## an O vacancy near the interface of amorphous SiO2 on amorphous InGaZnO4, 0.3 Å into the amorphous SiO2 from interface 1, total charge +1, reaction: H in the O vacancy → the vacancy + H on a nearby anion
HISS results
remark: one path at one site in one model; not checked against measurements
forward barrier: 2.06 eV
reverse barrier: 1.38 eV
reaction energy (final less initial state): 0.68 eV

## free-standing (0001) film of 10 cation layers cut from layered hexagonal (P63/mmc) GaN, indexed on a 3.3 × 3.3 × 4.7 Å cell, bare
r2SCAN+rVV10 results
remark: not checked against measurements
spacing between cation layers 1 and 2 (counted from the surface, mean of both faces): 2.254 Å
spacing between cation layers 2 and 3 (counted from the surface, mean of both faces): 2.364 Å
spacing between cation layers 3 and 4 (counted from the surface, mean of both faces): 2.340 Å
spacing between cation layers 4 and 5 (counted from the surface, mean of both faces): 2.349 Å
spacing between cation layers 5 and 6 (counted from the surface, mean of both faces): 2.350 Å

## aminated monoclinic HfO2(001), with 3.8 bridging NH2 and 3.8 bridging OH per nm², etch step *Hf + *OH + HI(g) → *Hf-I + H2O(g) (HI turning OH into H2O), 1.06 nm² cell
r2SCAN+rVV10 results
remark: not checked against measurements; the surface is metastable, as it has a lower form
adsorption energy before reaction (negative if bound): -0.32 eV

## adsorbed Ta(NH2)Br3 species on the N-terminated (10-11) facet of ε-phase TaN
r2SCAN+rVV10//rev-vdW-DF2 results
remark: the same calculation in rev-vdW-DF2 missed its lab check; some starts fell apart, so it may be short-lived
formation energy (against Ta(s), HBr(g), NH3(g) and H2(g)): -7.88 eV

## gas-phase reaction AgEt → Ag + Et
PBE0-D3(BJ) results
Ag-C distance to the leaving ligand in the reactant: 2.109 Å
total Wiberg-Mayer bond order to the leaving ligand: 0.92
relaxed force constant of the bond that breaks: 152 N/m
Bader charge on the leaving ligand in the reactant: -0.16 e
electronic dissociation energy to unrelaxed fragments: 181 kJ/mol

## hexagonal MgIr2 (P6_3/mmc), r2SCAN structure
r2SCAN with spin–orbit coupling + Boltzmann transport with a constant relaxation time results
remark: the same calculation in r2SCAN missed its lab check on Hall coefficients for a constant mean free path
ordinary weak-field Hall coefficient at 295 K (negative if electron-like) (field along a): 0.903 ×10⁻¹⁰ m³/C
ordinary weak-field Hall coefficient at 295 K (negative if electron-like) (field along c): 9.04 ×10⁻¹⁰ m³/C
ordinary weak-field Hall coefficient at 295 K (negative if electron-like) (averaged over directions): 3.61 ×10⁻¹⁰ m³/C

## W in the Σ = 5 (310) symmetric tilt boundary of fcc Cu, tilt axis [001], 1.24 solute atoms per nm²
DFT (r2SCAN) results
remark: this method missed its lab check
segregation energy from its most stable site in bulk Cu (negative if bound) (most stable site): -0.72 eV

## amorphous InGaZnO4 (cooled at 3 K/ps), O atom (bonded to 1 Ga and 2 Zn; to 1 In, 1 Ga and 2 Zn without the defect; 3.30 Å from the defect) at an O vacancy (charge +2; the missing O was bonded to 2 In, 1 Ga and 1 Zn; nearest metals In at 2.3 Å, Zn at 2.4 Å, In at 2.4 Å, Ga at 2.7 Å and Zn at 3.2 Å)
LAK on r2SCAN geometries results
remark: such values missed their lab check; a learned potential made the glass
quadrupole coupling C_Q of ¹⁷O: -4.88 MHz

## a-InGaZnO (In:Ga:Zn = 3:1:1), Zn atom (neighbours O at 1.98, 2.00, 2.02, 2.08 and 2.11 Å; nearest metal Ga at 2.79 Å), defect-free, quenched sample 2
LAK ΔSCF on r2SCAN geometries results
remark: not checked against measurements; a learned potential made the glass
core-level Zn 2p binding-energy shift (relative to its element's mean in the defect-free film): -0.15 eV

## gaseous Si(CH2tBu)F3, name: trifluoro(neopentyl)silane
binary-encounter-Bethe (BEB) theory on Hartree-Fock orbitals with an ωB97M-V threshold results
remark: not checked against measurements
total electron-impact ionization cross section at 100 eV: 16.9 Å²
total electron-impact ionization cross section at 200 eV: 14.2 Å²
total electron-impact ionization cross section at 500 eV: 8.71 Å²
total electron-impact ionization cross section at 1000 eV: 5.38 Å²

## cubic NiAl (Pm-3m), isolated 0.74 nm thick (111) slab, 9 atomic layers, both faces Al-terminated, with 7.1 F atoms/nm² adsorbed in an ordered layer on the top face, 300 K, current along [1-21]
RPBE on rescaled r2SCAN geometries results
remark: not checked against measurements
ballistic conductance per width (Fermi level shifted by -0.2 eV): 7.39 G₀/nm
ballistic conductance per width (Fermi level shifted by -0.1 eV): 8.21 G₀/nm
ballistic conductance per width (Fermi level shifted by +0.1 eV): 10.3 G₀/nm
ballistic conductance per width (Fermi level shifted by +0.2 eV): 10.3 G₀/nm

## (2×2)-O/Ru(0001) (0.25 ML, hcp hollow), C atom (bonded to 3 H and Si; one of 3 alike) of intact adsorbed trimethyl(pyrrolidino)silane, coverage 0.99 per nm²
PBEsol ΔSCF on r2SCAN+rVV10 geometries results
remark: its lab check passed, but had no case like this; the hole is probably overscreened in this small cell; a charge-transfer final state, so the main line may lie higher
core-level C 1s binding energy (from the Fermi level, calibrated to one measured line): 284.66 eV